Within r²SCAN+rVV10, tetragonal CrBO4 (#82) is found to have a heat of formation of -2.05 eV/atom.

orthorhombic AlLuC (#63) was studied in HSE06 (remark: doubtful: it includes the strain energy of another functional's geometry), where its heat of formation equals -0.53 eV/atom.

Pb3Zn3S2Te4 (P4mm) was studied in vdW-DF2 (remark: doubtful: it includes the strain energy of another functional's geometry), where its heat of formation equals -0.26 eV/atom.

Within LDA, ZnSnGeO5 (C2/c) (remark: doubtful: it includes the strain energy of another functional's geometry) is found to have a heat of formation of -1.89 eV/atom.

Within r2SCAN, trigonal Al3Ni2Ru4Ti3 (#164) (remark: doubtful: it includes the strain energy of another functional's geometry) is found to have a heat of formation of -0.82 eV/atom.

trigonal ScY3La2S9 (#156) was studied in PBEsol, where its heat of formation equals -2.03 eV/atom.

cubic perovskite CsCdF3 (Pm-3m) was studied in PBEsol+D3(BJ), where its heat of formation equals -2.48 eV/atom.

Within LDA, CaSc2FeO6 (R-3) (remark: doubtful: it includes the strain energy of another functional's geometry) is found to have a heat of formation of -3.10 eV/atom.

tetragonal VBaSe2H (#123) was studied in LAK (remark: not the ground state; doubtful: it includes the strain energy of another functional's geometry), where its heat of formation equals -1.13 eV/atom.

Within LDA, orthorhombic Zn3Au (#25) (remark: doubtful: it includes the strain energy of another functional's geometry) is found to have a heat of formation of -0.13 eV/atom. Experimentally, Zn3Au (Pm-3n) has a formation enthalpy of -93.8 kJ/mol (298 K).

orthorhombic Pt2Co2Hf3Si5 (#25) was studied in PBEsol, where its heat of formation equals -0.75 eV/atom.

rhombohedral Zn2Ga2Co3 (#166) was studied in SOGGA (remark: doubtful: it includes the strain energy of another functional's geometry), where its heat of formation equals -0.12 eV/atom.

Within PET-OMat-S (machine-learned potential), Sc2Ti2CrAl3 (I-4m2) is found to have a heat of formation of -0.26 eV/atom.

monoclinic Bi3InSTe5 (#8) was studied in r²SCAN+rVV10, where its heat of formation equals -0.32 eV/atom.

orthorhombic Au2Pd (#65) was studied in PET-OMat-S (machine-learned potential), where its heat of formation equals -0.10 eV/atom.

Within HSE06, orthorhombic Rh2USi2 (#69) is found to have a heat of formation of -1.23 eV/atom.

hexagonal ordered Mg0.875Cd0.125 (#187) was studied in MACE-MPA-0 (machine-learned potential), where its heat of formation equals -0.03 eV/atom.

hexagonal PdHfAs (#189) was studied in PBEsol, where its heat of formation equals -0.85 eV/atom.

tetragonal ordered SrMg0.25Zn0.75 (#141) was studied in r2SCAN, where its heat of formation equals -0.12 eV/atom.

tetragonal RuLuBa2O6 (#123) was studied in SevenNet-l3i5 (machine-learned potential), where its heat of formation equals -2.33 eV/atom.

monoclinic PbNiK2O4 (#10) was studied in r2SCAN, where its heat of formation equals -1.31 eV/atom.

Fe3RhNi8 (C2/m) was studied in MACE-MPA-0 (machine-learned potential), where its heat of formation equals -0.08 eV/atom.

trigonal Hg2Au2Pb3Sb4 (#164) was studied in PET-OMAD-S (machine-learned potential), where its heat of formation equals 0.01 eV/atom.

Hf3Bi2Sb (Cmcm) was studied in r²SCAN+SOC (remark: doubtful: it includes the strain energy of another functional's geometry), where its heat of formation equals -0.37 eV/atom.